DFT results

Compound, Space group, Method, Mean atomic volume [Å^3/atom]
La₃Y₃Hg₃Mg₂Al, Imm2, r2SCAN, 28
D0c Pt₃Al, -, HISS, 14